Si-terminated bare CoSi$_{2}$(111) surface (outermost trilayer Si-Co-Si), surface Co atom (bonded to 7 Si, and to O of the adsorbate; 0.7 Å below the adsorbate-free surface's top heavy atom) beside intact adsorbed HCHO, adsorption density 0.91 nm⁻² by r²SCAN+rVV10 -> minimum Co–Si bond length 2.26 Å, maximum bond distance r$_{max}$(Co–Si) 2.39 Å, surface–adsorbate Co–O bond length 2.02 Å